- pristine Cu(111), inhibitor layer of butylphosphonic acid (bound by BuPO3H2 → PC4H10O3* + ½ H2), lateral cell area 1.48 nm², 0.7 molecules per square nanometre: r²SCAN+rVV10 mean d(O-Cu) of the bonds to the surface 2.06 Å, mean net Bader charge of the largest adsorbed fragment per molecule -0.67 e, difference in cell dipole moment, inhibited minus uninhibited surface (positive if its positive end points outward) 0.43 e Å